HSE06 run on monoclinic ZrO2 (space group P21/c), interstitial C, charge -1, spin 1/2, about C1 symmetry, nucleus: Zr with 7 O at 2.13 to 2.33 Å and 1 C at 2.19 Å, 2.19 Å from the atom with the most spin (remark: this charge is never the stable one; the isotropic part is numerically unsure by about 3 MHz; the isotropic part lacks core polarization) finished: isotropic ⁹¹Zr hyperfine coupling a = -8.82 MHz